{"compound": "NiAl bicrystal (CsCl structure type) with Ni atoms replaced by Ta at its Σ9 (221)[1-10] symmetric tilt boundary", "system": "4.06 solute atoms/nm²", "method": "LAK + Landauer transport", "remark": "the same calculation in r2SCAN missed its lab check on pure metals' clean boundaries; a lower structure may exist; may not be converged", "solute contribution to the specific grain boundary resistance [fΩ m²]": 0.050, "specific resistance [fΩ m²]": 1.23, "average reflection probability R [%]": 56.6, "Landauer conductance per unit area [×10¹⁵ S/m²]": 0.4594}
{"compound": "indium gallium oxide (amorphous, 1 In per 5 Ga)", "system": "O atom (bonded to 3 Ga; 2.71 Å from the defect) at interstitial H (charge -1; as H on metal; nearest metals Ga at 1.6 Å, In at 2.1 Å, Ga at 3.0 Å, Ga at 3.0 Å and Ga at 3.3 Å)", "method": "LAK on r²SCAN geometries", "remark": "such values missed their lab check; a learned potential made the glass; usually not the lowest form at this charge", "¹⁷O quadrupole coupling C_Q (eQV_zz/h) [MHz]": 5.40}
{"compound": "slab model of the antipolar orthorhombic Pbca Hf0.5Zr0.5O2 (201) surface (free-standing, 8 cation layers)", "system": "hkl relative to a 10.0 Å × 5.2 Å × 5.1 Å cell, alternating Hf and Zr cation planes, each surface covered with 3 H2O per 75 Å² cell", "method": "r²SCAN+rVV10", "remark": "not checked against measurements; sensitive to the arrangement of H", "unsigned vacuum potential jump ΔV_vac between opposite faces [eV]": 0.36, "shift in bulk-based ionization potential from the bare-slab value (averaged over both surfaces) [eV]": 0.63}
{"compound": "Ir", "space_group": "Fm-3m", "system": "freestanding 5.12-nm-thick (111)-oriented thin film, 23-layer slab", "method": "DFT-r2SCAN", "g(E_F), electronic density of states per atom at the Fermi level [states/(eV atom)]": 0.940}
{"compound": "ZnSe", "system": "zinc vacancy defect (VZn), spin-polarized, total moment 0 μB at charge state 0 and 1 μB at charge state -1, not the lowest-energy structure but a metastable one at charge state -1", "method": "DD-r²SCAN", "remark": "such values missed their lab check", "vertical luminescence energy for conduction-band electron capture, initial defect charge 0 [eV]": 0.15, "optical ionization energy (vertical) for hole detrapping from charge 0 [eV]": 2.66}
{"compound": "alpha-quartz GeO2", "space_group": "P3_121", "system": "silicon-aluminum pair (SiGe–AlGe), charge 0, spin 1/2, about C1 symmetry, nucleus: Ge with 4 O at 1.72 to 1.82 Å, 1.82 Å from the atom with the most spin", "method": "DFT-HSE06", "remark": "HSE06, which gave the structure, may spread the hole too far; the isotropic part lacks core polarization", "smallest-magnitude principal value of the ⁷³Ge hyperfine tensor [MHz]": 13.9, "principal HFCC A(⁷³Ge), intermediate in magnitude [MHz]": 14.2, "largest-magnitude principal value of the ⁷³Ge hyperfine tensor [MHz]": 15.2}
{"compound": "elementary step Co(CO)3(NO)* ⟶ Co(CO)3* + NO* on CoSi2(111) (Si termination) precovered with 3.6 CO/nm²", "system": "lateral cell area: 1.12 nm²", "method": "RPBE//rev-vdW-DF2", "remark": "the path may rise further; only an estimate, as no saddle converged; the reactant is unbound in this method, so this means little", "activation energy (E_a) relative to the adsorbed reactant state [eV]": 0.66}
{"compound": "GaAs", "system": "vacancy-tellurium pair (VGa–TeAs), charge -1, spin 1/2, about Cs symmetry, nucleus: Ga with 4 As at 2.45 to 2.48 Å, 2.45 Å from the atom with the most spin, mean of 2 alike", "method": "DD-PBE0 on HSE06 geometries", "remark": "sensitive to the k-mesh; the isotropic part lacks core polarization", "isotropic hf interaction constant a of ⁶⁹Ga [MHz]": -23.4, "anisotropic part (A∥ − a_iso)/2 of the ⁶⁹Ga hyperfine interaction [MHz]": 5.38}
{"compound": "aqueous cleavage of the Ge-Si bond of Ge(OH)-Si at a corner of a ten-atom cage cut from silicon and capped with H, as on a (111) face, with Si elsewhere (a cluster model of SiGe) by F⁻", "system": "3 extra explicit H2O, [etchant] = 1 M, direct route, no adduct", "method": "ωB97M-V/C-PCM//B3LYP-D4", "remark": "this method missed its lab check", "free energy of the pre-reaction complex with respect to the isolated reactants at 25 °C [kJ/mol]": 25.4, "free-energy barrier from the separated reactants for Ge–F bond formation and Ge–Si bond cleavage with hydrogen transfer at 25 °C [kJ/mol]": 145.4, "free energy of the product complex with respect to the isolated reactants at 25 °C [kJ/mol]": 34.0}
{"compound": "single-layer WSe2 stacked on polar single-layer CuBiP2Se6", "system": "(2×2)/(1×1) heterostructure, polar layer lattice-matched by strain, upon switching its polarization from away from to toward WSe2", "method": "HSE06-D3(BJ) on r²SCAN+rVV10 geometries", "remark": "not checked against measurements", "change in electrostatic potential discontinuity (vacuum above the slab minus vacuum below it) [V]": 0.579}
{"compound": "monoclinic HfO2", "space_group": "P21/c", "system": "F on O's site next to Y on Hf's site, charge 0, on the O site with 3 Hf at 2.04 to 2.14 Å, atom: Y with 6 O at 2.15 to 2.33 Å and 1 F at 2.24 Å, part of the defect", "method": "HSE06 ΔSCF on r²SCAN geometries", "remark": "such values missed their lab check, which had only other elements", "ΔE_B(Y 3d) relative to Y_Hf (q = -1) [eV]": 0.58}
{"compound": "reaction 2 MoOCl4(g) + B2H6(g) → Mo(s) + MoO2Cl2(g) + 2 BCl3(g) + 3 H2(g)", "method": "ωB97M(2) with measured sublimation enthalpies", "remark": "the same calculation in ωB97M-V missed its lab check", "enthalpy of reaction at 298 K [eV]": -3.44}
{"compound": "amorphous Al2O3 with 7.2 OH per nm²", "system": "C atom (in C16H41N4Ta; bonded to 3 H and C; one of 9 alike) of reacted Ta(NtBu)(NEt2)3 (turned into C16H41N4Ta (with H2 from the slab, on O)), coverage 0.45 per nm²", "method": "r²SCAN ΔSCF on r²SCAN+rVV10 geometries", "remark": "its lab check passed, but had no case like this; one small patch, and a learned potential made the glass; the surface is metastable, as it has a lower form; other products may be lower", "C 1s core-level binding energy (CLBE, from the surface's pre-adsorption vacuum level, aligned to one measured peak) [eV]": 289.75}
{"compound": "[Cr(C6H5O7)(OH)(H2O)2]⁻(aq)", "system": "octahedral, quartet, ligand bound by 1 alcohol O and 2 carboxyl O, protonated at carboxyl O; ligand, in any protonation state: citrate", "method": "ωB97M-V/SMD//B3LYP-D4 with 12 explicit outer waters", "intrinsic atomic orbital charge summed over the explicit outer waters [e]": -0.28}
{"compound": "gallium zinc oxide (amorphous, 5 Ga per 1 Zn)", "system": "H atom (neighbours Ga at 1.55 Å (which has 3 O); nearest O at 2.56 and 2.57 Å) at interstitial H (charge -1; as H on metal; nearest metals Ga at 1.5 Å, Ga at 2.5 Å, Ga at 2.8 Å, Ga at 2.9 Å and Ga at 2.9 Å)", "method": "DFT-r2SCAN", "remark": "such values missed their lab check, which had only other elements; a learned potential made the glass; usually not the lowest form at this charge; includes a lasting rearrangement of the glass", "electric quadrupole coupling constant C_Q of the ²H nucleus [MHz]": 0.084, "quadrupolar asymmetry parameter η_Q": 0.05}
{"compound": "cluster of 2 Re atoms on the bare RuO2(110) surface", "system": "most stable isomer identified, with any surface reaction", "method": "DFT-PBEsol", "remark": "the same calculation in r2SCAN+rVV10 missed its lab check; it reacts with the surface, and a lower structure may well be missing; the slab's magnetism may be an artefact", "island binding energy per atom with respect to well-separated adatoms (> 0 if bound) [eV]": 0.05, "energy per atom relative to the bulk metal [eV]": 0.89, "average binding energy per atom of the supported cluster, free-atom reference (positive = bound) [eV]": 7.90}
{"compound": "gallium zinc oxide (amorphous, 1 Ga per 5 Zn)", "system": "O atom (bonded to 1 Ga and 2 Zn; 3.20 Å from the defect) at an O vacancy with one H 2.1 Å away (charge -1; as H on metal; the missing O was bonded to 1 Ga and 2 Zn; the metals nearest to the vacant site are Ga at 1.4 Å, Zn at 1.7 Å, Zn at 1.7 Å, Zn at 2.9 Å and Ga at 3.2 Å)", "method": "DFT-r2SCAN", "remark": "such values missed their lab check; a learned potential made the glass; metals trap two of the electrons, and in HSE06 such forms are almost never as stable as charge +1", "¹⁷O quadrupole coupling C_Q (eQV_zz/h) [MHz]": 5.17, "quadrupolar asymmetry parameter η_Q": 0.48}
{"compound": "O vacancy near the interface of nitrided SiO2 on 4H-SiC(11-20)", "system": "layer: amorphous SiO2, distance from interface 1: 2.6 Å, bonded atoms: 2 Si", "method": "HISS", "remark": "one site in one model; shallow levels aren't counted", "charge state stable throughout the bandgap of 4H-SiC [e]": 0.00}
{"compound": "Ga on the Si site near the a-SiO2/a-InGaZnO4 heterointerface (interface model 2)", "system": "layer: amorphous SiO2, distance from interface 1: 1.6 Å, bonded atoms: 4 O", "method": "DFT-HSE06", "remark": "one site in one model", "total spin moment in charge state -1 [μB]": 0.00, "minimum bond length at the Ga atom (Ga–O bond), charge state -1 [Å]": 1.783, "IAO charge on the gallium atom (q = -1) [e]": 1.22}
{"compound": "(101) surface of α-cristobalite SiO2 with a single-silanol density of 4.9 nm⁻²", "system": "C atom (bonded to H, 2 C and Sr; one of 10 alike) of intact adsorbed SrCp2, adsorbed at a surface density of 0.61 × 10¹⁴ per cm²", "method": "HSE06 ΔSCF on r²SCAN+rVV10 geometries", "remark": "not checked against measurements", "core-level C 1s binding-energy shift (relative to C bonded to H, 2 C and Sr in gaseous SrCp2) [eV]": -1.17}
{"compound": "RhSi", "space_group": "Pnma", "system": "Br migration by the interstitial mechanism, at rest Br takes a site of Si and pushes that atom out, in the slowest direction, along [100]", "method": "RPBE + harmonic transition-state theory on rescaled r²SCAN geometries and vibrations", "remark": "not checked against measurements; the lowest interstitial has a host atom off its site, which may take a high barrier to reach; the small cell strains the interstitial, raising its energy; the small cell strains the saddle, raising its energy; a lower path may have been missed; most of the impurity would be trapped at vacancies, so a measured diffusivity would be lower", "log10 diffusivity (m²/s, T = 100 °C)": -35.7, "log10 diffusivity (m²/s, T = 400 °C)": -22.9, "log10 diffusivity (m²/s, T = 800 °C)": -17.0, "effective activation energy of diffusivity, −k_B d(ln D)/d(1/T), at 400 °C [eV]": 2.12, "log10 of the diffusion pre-exponential factor D_0 (m²/s) at 400 °C": -7.0}
{"compound": "InMe3 adsorbed on bare diamond(100), with symmetric dimers (2×1)", "system": "coverage 0.99 per nm², reacted: split into InCH3 (on C) and 2 × CH3 (on C), 2 In-C bonds opened", "method": "HSE06-D3//r²SCAN+rVV10", "remark": "the same calculation in r2SCAN+rVV10 missed its lab check", "reaction energy for chemisorption from the gas, with reaction at the surface (negative = exothermic) [eV]": -6.20}
{"compound": "rutile SnO2(110) hydroxylated to 4.7 terminal OH and 4.7 bridging OH per nm²", "system": "surface Sn atom (bonded to 5 O, and to S of the adsorbate; 1.9 Å below the adsorbate-free surface's top heavy atom) beside the adsorbed product of the step OH* + H2S → SH* + H2O, adsorbed at a surface density of 0.78 × 10¹⁴ per cm²", "method": "r²SCAN ΔSCF on r²SCAN+rVV10 geometries", "remark": "its lab check passed, but had no case like this; the product may have lower forms", "Sn 3d5/2 chemical shift referenced to the substrate's own Sn 3d5/2 line [eV]": 0.08, "initial-state contribution to the Sn 3d5/2 core-level shift relative to the substrate peak [eV]": 0.09, "core-hole screening contribution to the Sn 3d5/2 BE shift relative to the substrate signal [eV]": -0.01}
{"compound": "indium gallium oxide (amorphous, 1 In per 2 Ga)", "system": "Ga atom (bonded to 4 O at 1.78 to 1.90 Å), quenched structure 3, no defects", "method": "HSE06 on r²SCAN geometries", "remark": "such values missed their lab check; a learned potential made the glass", "gallium-71 quadrupolar coupling C_Q [MHz]": -28.9}